Formula & Case & Functional & Remark & Result \\
\hline
α-cristobalite SiO2(101) with 4.9 single silanols per nm² & etch step (*CH2)2(*O)SiF + HF(g) + H2O(g) → (*CH2)2SiF2 + *OH + H2O(g) (HF breaking the Si-O back bond, with H2O as the proton's relay; CH2 in place of two of the site's O neighbours), 1.63 nm² cell & r2SCAN+rVV10 & not checked against measurements; a better way to the gas may need less & desorption energy of the gas-phase product 0.70 eV \\
β-Si3N4(0001) with 6.0 NH2 and 6.0 NH per nm² & etch step (*N)2(*NH)Si(NH2) + HF(g) + H2O(g) → (*N)(*NH)SiF(NH2) + *NH + H2O(g) (HF breaking the Si-N back bond (to *N), with H2O as the proton's relay), 1.50 nm² cell & ωB97M-V//r2SCAN+rVV10 & not checked against measurements; a better way to the gas may need less & E$_{des}$ of the gaseous product 0.52 eV \\